Computed values

Q: What does r²SCAN give for V3O4 in I-43m?
A: The shear modulus of elasticity is 71 GPa and the Young modulus is 178 GPa.

Q: What does r²SCAN give for a (11-20)-oriented surface of Ge2LuO7Rb3 in P63/mmc?
A: The specific surface energy is 0.93 J m-2.